Calculated properties

[r2SCAN on HSE06 geometries] m-HfO2, hydrogen in an interstitial position paired with calcium incorporated on the hafnium sublattice, charge 0, spin 1/2, about C1 symmetry, nucleus: O with 1 H at 1.78 Å, 2 Hf at 2.02 to 2.07 Å and 1 Ca at 2.24 Å, 2.76 Å from the atom with the most spin (remark: this charge is never the stable one; in a test radical the isotropic part was over 25% off the all-electron value): ¹⁷O hyperfine coupling (Axx + Ayy + Azz)/3 = -4.91 MHz, ¹⁷O anisotropic HFCC A_aniso (A∥ = A_iso + 2A_aniso) = -4.03 MHz
[r2SCAN on HSE06 geometries] ordered Hf0.5Zr0.5O2 [Pc, no. 7], missing zirconium atom paired with tungsten incorporated on the hafnium sublattice, polar orthorhombic phase, Hf and Zr in alternate (001) planes, charge -1, spin 1/2, about C1 symmetry, nucleus: O with 1 Hf at 2.12 Å, 1 Zr at 2.13 Å and 1 O at 2.22 Å, with the most spin (remark: this charge is never the stable one; in a test radical the isotropic part was over 25% off the all-electron value): ¹⁷O hyperfine coupling (Axx + Ayy + Azz)/3 = -93.0 MHz, ¹⁷O anisotropic HFCC A_aniso (A∥ = A_iso + 2A_aniso) = -119 MHz
[DD-PBE0 on HSE06 geometries] β-Ga2O3 [C2/m], Fe on Ga's site next to Li on Ga's site, charge -2, spin 5/2, on the Ga site with 6 O at a mean 2.00 Å and the Ga site with 6 O at a mean 2.00 Å, about C1 symmetry, nucleus: O with 1 Ga at 1.79 Å, 1 Fe at 1.86 Å and 1 Li at 2.06 Å, 1.86 Å from the atom with the most spin: ¹⁷O hyperfine coupling (Axx + Ayy + Azz)/3 = -15.5 MHz, ¹⁷O anisotropic HFCC A_aniso (A∥ = A_iso + 2A_aniso) = -2.17 MHz, ¹⁷O CQ = -4.14 MHz, net unpaired spin inside the atomic Voronoi polyhedron = 0.220 electrons
[r2SCAN on HSE06 geometries] monoclinic ZrO2 [P21/c, no. 14], tantalum incorporated on the zirconium sublattice, charge 0, spin 1/2, about C1 symmetry, nucleus: O with 1 Ta at 2.01 Å and 2 Zr at 2.10 to 2.16 Å, 2.01 Å from the atom with the most spin (remark: in a test radical the isotropic part was over 25% off the all-electron value): ¹⁷O hyperfine coupling (Axx + Ayy + Azz)/3 = 1.21 MHz, ¹⁷O anisotropic HFCC A_aniso (A∥ = A_iso + 2A_aniso) = -2.20 MHz
[DD-PBE0 on HSE06 geometries] alpha-Al2O3, cobalt in an interstitial position, charge 0, spin 1/2, about C1 symmetry, nucleus: O with 4 Al at 1.89 to 2.00 Å and 1 Co at 2.24 Å, 2.24 Å from the atom with the most spin (remark: this charge is never the stable one): ¹⁷O hyperfine coupling (Axx + Ayy + Azz)/3 = -31.2 MHz, ¹⁷O anisotropic HFCC A_aniso (A∥ = A_iso + 2A_aniso) = -4.35 MHz, ¹⁷O CQ = 2.05 MHz, net unpaired spin inside the atomic Voronoi polyhedron = 0.021 electrons